formula & theory & shortest film–substrate distance [Å] & interface dipole barrier [eV] \\
\hline
fcc Pt (110) grown on α-SrTa$_{2}$O$_{6}$ (100) & r2SCAN+rVV10 & 2.00 & 0.877 \\